DFT results

Within DFT-HSE06, Ga in place of Si at the interface of Pt2Si(001) on Si(001) (1.69×10¹⁴ per cm²) (remark: another sort of site lies lower; an idealized interface; the same calculation in r2SCAN failed its lab check) is found to have an electron Schottky barrier height of 0.46 eV and a Φ_Bp of 0.69 eV. Within r2SCAN+rVV10, F-43m GaSb(110) on Pnma ScAlO3(001) is found to have a work of interfacial separation of 0.64 J m-2, a minimum interfacial distance of 1.91 Å and an interface dipole barrier of 0.60 eV. Within DFT-r2SCAN, amorphous SiO2 with a Ni3Mo overlayer (remark: a learned potential made the glass) is found to have an effective work function of the metal on the dielectric of 4.382 eV, a metal work function after separation from the dielectric of 4.490 eV and a work of separation W_sep without relaxation of 0.749 J m-2. Within r2SCAN+rVV10 with HSE06 band edges, Pnna BiTaO4(110) on F-43m BAs(110) is found to have a valence band lineup (BiTaO4 measured from BAs) of -3.51 eV and a conduction band lineup (BiTaO4 measured from BAs) of -1.05 eV. a RhGa/AlSb(001) Schottky junction was studied in r2SCAN with HSE06 band edges (remark: this method failed its lab check), where its E_c − E_F at the interface equals 1.02 eV and its E_F − E_v at the interface equals 0.55 eV. Within r2SCAN with HSE06 band edges, TiB on Ga2AsSb(110) (remark: this method failed its lab check) is found to have an E_c − E_F at the interface of 0.20 eV and an E_F − E_v at the interface of 0.21 eV. TiSi(001)/Si(111) junction with Y replacing Ti at the interface (1.95·10¹⁴ at./cm²) was studied in DFT-r2SCAN (remark: the contact is strongly strained; an idealized interface; this method failed its lab check), where its E_seg (relative to bulk TiSi) equals -0.72 eV. Within DFT-r2SCAN, an Y3Si5/Si(111) Schottky junction, with interfacial Te is found to have an interfacial energy of 0.59 J m-2.